Calculated properties

[PBEsol] Al3As2Sb (P3m1): reciprocal of the direction-averaged inverse hole effective mass = 0.225 m_0, Hill shear modulus = 34.82 GPa, Young's modulus (Voigt–Reuss–Hill average) = 88.46 GPa, C11 = 116.4 GPa, C12 = 40.15 GPa
[RPA@r2SCAN] Ti2SnO6 (P-31m): formation energy from the elements = -2.73 eV atom⁻¹
[PBEsol] calcium disulphide (I4/mcm): Debye characteristic temperature from elastic data = 445.0 K
[rigid-ion Morse (force field)] wurtzite zinc monoxide, (10-10)-plane biaxial strain: -2.4%: minimum optical phonon frequency ω_min at the Γ point (imaginary modes negative) = 110.3 cm-1
[PBEsol on HSE06 bands+SOC] InSc2YN4 (Cmmm): directionally averaged electron mobility at 300 K = 222.0 cm²/(V s), μn (∥ strain plane, avg., 300 K) = 182.2 cm²/(V s), μe at 300 K (⊥ strained plane) = 301.7 cm²/(V s)
[r²SCAN] Al2Cu3Ag (P3m1): basal-plane ρe-ph at 300 K = 6.819 micro-ohm cm, phonon resistivity ρph parallel to c at T = 300 K = 5.907 micro-ohm cm, electron-phonon interaction constant lambda = 0.313, mean free path of electrons at 300 K = 15.48 nm
[optPBE-vdW] AgPdTi6 (Pm-3): density of states within about 0.2 eV of the Fermi energy = 1.350 states/eV per atom
[PBEsol+DMFT] SnAuAgPd3 (Pm): highest long-lived on-site d-electron moment in the paramagnetic (PM) phase = 0.010 μ_B, largest instantaneous d-shell moment m_inst = 0.650 μ_B, quasiparticle mass renormalization = 1.017